{"compound": "electron-induced heterolysis Ga(NH2)2 → Ga(NH2)⁺ + NH2⁻ in the gas phase", "method": "B2GP-PLYP-D3(BJ)//ωB97X-D3(BJ)", "remark": "not checked against measurements", "thermochemical threshold energy at 0 K [eV]": 9.50}
{"compound": "the gas-phase dissociative ionization e⁻ + ZrCl3(NSi2H6) → ZrCl2(NSi2H6)⁺ (rearranged) + Cl + 2 e⁻", "method": "B2GP-PLYP-D3(BJ)//ωB97X-D3(BJ)", "remark": "not checked against measurements", "thermochemical threshold energy at 0 K [eV]": 11.39}
{"compound": "a-InGaZnO4 (cooling rate 270 K/ps)", "system": "O atom (bonded to 1 In, 1 Ga and 1 Zn; 2.52 Å from the defect) at interstitial H (charge +1; as a hydroxyl; nearest metals Zn at 2.2 Å, Ga at 2.4 Å, Zn at 2.6 Å, Zn at 2.7 Å and In at 2.7 Å)", "method": "HSE06 on r2SCAN geometries", "remark": "such values missed their lab check; a learned potential made the glass", "quadrupole coupling C_Q of ¹⁷O [MHz]": 6.92}
{"compound": "Si(100)-(2×1):H with one H bonded to each Si of every dimer", "system": "band of the symmetric C-H stretch of CH3 bonded to Si (3 modes per cell) at the reacting site after the step Si-H* + SiMe3Cl → Si-SiMe3* + HCl, slab model with a cell area of 1.2 nm²", "method": "rev-vdW-DF2", "remark": "the product may have lower forms", "mean length of the stretching bonds [Å]": 1.103}